Calculated properties

cubic YH$_2$(111)/hexagonal BN(0001) Schottky contact
functional: r2SCAN+rVV10 with HSE06 band edges
remark: this method failed a lab check: a barrier's change between two metals on one substrate
electron barrier: 1.31 eV
hole barrier: 4.21 eV

Mn$_2$HfNa$_2$As$_2$O$_2$ (I4/mmm)
functional: DFT (r2SCAN)
formation energy: -1.67 eV per atom

film of orthorhombic PtF$_4$(010) on TiO$_2$(101) (P4$_2$/mnm)
functional: r2SCAN+rVV10
work of separation: 1.33 J/m²
shortest distance across: 1.76 Å
interface dipole: 4.17 eV

film of cubic BaSnO$_3$(100) on cubic CdS(100), fit 2
functional: r2SCAN+rVV10
work of separation: 1.33 J/m²
shortest distance across: 2.32 Å
interface dipole: -0.282 eV

hexagonal Mg(10$\bar{1}$0)/cubic GaSb(110) Schottky contact
functional: r2SCAN+rVV10 with HSE06 band edges
remark: this method failed a lab check: a barrier's change between two metals on one substrate
electron barrier: 0.459 eV
hole barrier: 0.155 eV
experimental value: Mg on GaSb: Schottky barrier for electrons 0.3 eV (300 K, n-type, highest reported value)

La2Y2O5(O2) (P-3m1)
functional: DFT (r2SCAN)
density: 5.73 g/cm³
energy above competing phases: 135 meV/atom
cohesive energy: 6.61 eV/atom

Fm-3m ScSb(100) on Fm-3m CaO(100)
functional: r2SCAN+rVV10
shortest distance across: 1.98 Å
interface dipole: 2.39 eV

film of tetragonal CuGaSe$_2$(110) on cubic AlAs(110)
functional: r2SCAN+rVV10
work of separation: 1.51 J/m²
shortest distance across: 2.35 Å
interface dipole: 0.0576 eV

film of β-PbF$_2$(111) on cubic PbS(111)
functional: r2SCAN+rVV10
work of separation: 0.339 J/m²
shortest distance across: 3.04 Å
interface dipole: -0.0476 eV

film of cubic CoSi$_2$(111) on cubic ZnS(111)A, fit 2
functional: r2SCAN+rVV10
shortest distance across: 2.43 Å
interface dipole: 1.04 eV

a-Si$_{0.8}$Al$_{0.2}$O$_{1.38}$N$_{0.35}$ deposited on 4H-SiC
functional: r2SCAN with hybrid band edges
remark: a learned potential made the glass; this method failed a lab check: barrier for electrons
electron barrier: 2.27 eV

ZnSe(110)–V$_3$Si interface
functional: r2SCAN with HSE06 band edges
remark: this method failed a lab check: a barrier's change between two contacts on one III–V crystal; this method failed a lab check: a barrier's change between two nitrides or other such compounds on Si or Ge
electron barrier: 0.904 eV
hole barrier: 1.39 eV

film of cubic K$_2$SnCl$_6$(111) on hexagonal Ba$_4$Ta$_2$O$_9$(0001)
functional: r2SCAN+rVV10
work of separation: 0.599 J/m²
shortest distance across: 2.57 Å
interface dipole: 1.00 eV

film of rhombohedral La$_2$GeI$_2$(0001) on cubic CdTe(111)A, fit 2
functional: r2SCAN+rVV10
work of separation: 0.244 J/m²
shortest distance across: 3.46 Å
interface dipole: -0.376 eV

AlTa$_2$Ti$_2$Sc$_3$B$_8$C$_2$ (P$\bar{6}$m2)
functional: r2SCAN+rVV10
bulk modulus: 215 GPa

Mo(110) on V2C(111) (ζ-Fe2N structure)
functional: r2SCAN+rVV10
work of separation: 4.53 J/m²
work of adhesion (at most twice the metal's surface energy): 4.53 J/m²
contact angle: 69.8 degrees
spacing: 1.59 Å

Fm-3m KCl(110) on I-42d CuInS2(110)
functional: r2SCAN+rVV10 with HSE06 band edges
valence offset (film less substrate): -3.15 eV
conduction offset (film less substrate): 2.25 eV

P-3m1 Mg3Sb2(10-11) on P-3m1 La2O2S(0001)
functional: r2SCAN+rVV10 with HSE06 band edges
valence offset (film less substrate): 2.63 eV
conduction offset (film less substrate): -0.931 eV

SiC(110) (F$\bar{4}$3m) on an orthorhombic CaSc$_2$O$_4$(100) substrate, fit 2
functional: r2SCAN+rVV10 with HSE06 band edges
valence offset (film less substrate): 1.04 eV
conduction offset (film less substrate): -1.93 eV

SrNiO$_3$ (strontium nickelate) (Pnma)
functional: DFT (r2SCAN)
bulk modulus: 96 GPa

film of cubic NaCl(100) on cubic CsAu(100)
functional: r2SCAN+rVV10
work of separation: 0.221 J/m²
shortest distance across: 3.07 Å
interface dipole: -1.06 eV

film of cubic TaN(100) on trigonal Er$_2$O$_2$Se(01$\bar{1}$1)
functional: r2SCAN+rVV10
shortest distance across: 2.17 Å
interface dipole: -0.0925 eV

W(110) on ZrN(001) (rock salt structure)
functional: r2SCAN+rVV10
work of separation: 3.39 J/m²
work of adhesion (at most twice the metal's surface energy): 3.39 J/m²
contact angle: 97.7 degrees
spacing: 2.36 Å

YB$_2$C$_4$ (Cmcm)
functional: DFT-PBEsol
volume: 10.9 Å³ per atom